Simulation summary

compound	space group	case	functional	remark	result
HgRe2O8	P-3m1	(0001) surface	r²SCAN+rVV10	-	electron affinity at the semilocal level 5.22 eV; ionization energy (IE) calculated with a semilocal XC functional 9.05 eV
La₃Ni₄Ga₄(332) surface	I4̄3m	-	DFT-r2SCAN	-	surface energy per unit area 1.30 J/m^2
murdochite-type Mg₆MnO₈(100) surface	-	-	DFT-r2SCAN	-	ΔE_H* (anion site) -0.50 eV
AgAlSnS4	I-4	-	r²SCANh	-	net magnetization 0.00 μB per atom
Ba₉CaW₁₀O₄₀	I4̄	spin-paired calculation	B3LYP	-	volumetric mass density 6.06 g/cm3
Ti2SnN	P63/mmc	neutral N vacancy	DFT-r2SCAN	-	net moment change per monovacancy (ΔM_vac) 0.00 Bohr magnetons
PdTlAs(001) surface	C2/m	-	DFT-r2SCAN	-	surface energy per unit area 0.12 J/m^2
TiP	P6₃/mmc	-	DFT-r2SCAN	-	equilibrium crystal shape (ECS) elongation 1.25; flatness of the Wulff construction 1; surface area fraction of the dominant form on the equilibrium crystal shape 50 %; surface energy weighted by Wulff facet area fractions 1.51 J/m^2; formation energy of a 5-nanometer particle -1.125 eV atom⁻¹; sphericity of the equilibrium crystal shape 0.93
In₆IrO₁₂	R3̄	-	DFT-r2SCAN	-	volumetric mass density 7.66 g/cm3; decomposition energy ΔEd (compound minus competing phases) 22 meV per atom; atomization energy per atom 4.52 eV atom⁻¹
beta-FeMoO₄	-	-	r²SCAN+U	-	net magnetization 0.00 μB per atom
Ca₂Zr₃O₈	C2/m	-	DFT-r2SCAN	-	formation energy from the elements -3.57 eV atom⁻¹
Zn4OS3	P-43m	-	DFT-r2SCAN	-	ε_elec from r2SCAN 5.38
Hf₃Nb₃N	Fd3̄m	-	DFT-r2SCAN	-	equilibrium crystal shape (ECS) elongation 1; flatness of the Wulff construction 1; surface area fraction of the dominant form on the equilibrium crystal shape 42 %; surface energy weighted by Wulff facet area fractions 1.999 J/m^2; formation energy of a 5-nanometer particle -0.252 eV atom⁻¹; sphericity of the equilibrium crystal shape 0.96
Al₂₄VB₇N₃₂	P1	-	DFT-r2SCAN	the magnetic order is undecided	largest local moment 1.42 Bohr magnetons; magnetic polarization J 0.04 T; energy of the lowest non-ferromagnetic order relative to the ferromagnetic state 0.0 meV per magnetic atom
CuTaO₃	R3̄c	-	DFT-HSE06	-	minimum vertical separation between the two lowest conduction bands near the CBM (HSE06, up to 5 eV) 0.03 eV
Sc₂RhGa	P4/mmm	-	r²SCAN+rVV10	-	cell volume per atom 17.5 Å³ per atom
thortveitite-type In₂Si₂O₇	-	interstitial N (Nᵢ)	the study of a defect (r²SCAN, against HSE06's band edges)	-	ΔHf of the defect at EF = E_VBM + Eg/2 in its most favorable growth limit 5.19 eV; formation energy of the interstitial with the Fermi level at midgap, referenced to the pure element 4.16 eV
Ba₂La₂O₅(001) surface	Pnma	-	DFT-r2SCAN	perhaps lowered by a distortion	surface energy per unit area 0.71 J/m^2
BaCa₃Ti₄O₁₂	P4/mmm	-	DFT-r2SCAN	-	volumetric mass density 4.52 g/cm3; decomposition energy ΔEd (compound minus competing phases) 55 meV per atom; atomization energy per atom 6.44 eV atom⁻¹
cubic perovskite BaSnO₃(100) surface	-	-	DFT-r2SCAN	-	surface energy per unit area 1.21 J/m^2
Sr₇MgMn₄Fe₄O₂₄(101̄1) surface	R3m	-	DFT-r2SCAN	-	surface energy per unit area 1.08 J/m^2
Cd4TeSe3	Pmm2	-	HSE06 with spin-orbit coupling where it matters, averaged at 300 K, over all directions	-	HSE06 mean hole effective mass mh* 0.47 m0
ZrTaCo₄	F4̄3m	-	DFT-r2SCAN	-	largest local moment 1.44 Bohr magnetons; magnetic polarization J 0.72 T; abs((N_↑ − N_↓)/(N_↑ + N_↓)) at EF 45 %; energy of the lowest non-ferromagnetic order relative to the ferromagnetic state 30 meV per magnetic atom
Bi3SbSe3	P21/m	-	r²SCAN+rVV10	-	equilibrium crystal shape (ECS) elongation 1.33; flatness of the Wulff construction 1.43; surface area fraction of the dominant form on the equilibrium crystal shape 35 %; surface energy weighted by Wulff facet area fractions 0.30 J/m^2; formation energy of a 5-nanometer particle -0.155 eV atom⁻¹; sphericity of the equilibrium crystal shape 0.87
LaSnO	P4/nmm	(102) surface	r²SCAN+rVV10	-	work function Φ 2.99 eV
Ba₂CuS₃(110) surface	Immm	-	DFT-r2SCAN	-	surface energy per unit area 0.46 J/m^2
MoSi	P4/nmm	isolated Cd impurity	DFT-r2SCAN	-	enthalpy of solution of Cd substituting for Si 2.54 eV; solution energy of Cd on the Si site at saturation 2.54 eV; relaxation volume of Cd on the Si site 7.7 Å3
Tl7S5	C2/m	(20-3) surface	DFT-r2SCAN	-	work function Φ 3.76 eV
Hg₂CdTe₂Se	Cmc2₁	-	DFT-HSE06	-	calculated minimum direct energy gap 0.42 eV; calculated band gap with SOC 0.19 eV
hexagonal NbSi₂	-	isolated In impurity	DFT-r2SCAN	-	solution energy of In 1.43 eV; solution energy of In at the solubility limit 1.43 eV; In-induced volume change per dopant atom 9.5 Å3
CuGeAsTe	I2₁2₁2₁	-	DFT-HSE06	-	calculated bandgap 0.49 eV
HfSnO₄	Cmmm	-	DFT-r2SCAN	without LO-TO splitting	highest phonon wavenumber at q = 0 (without LO–TO splitting) 778 cm^-1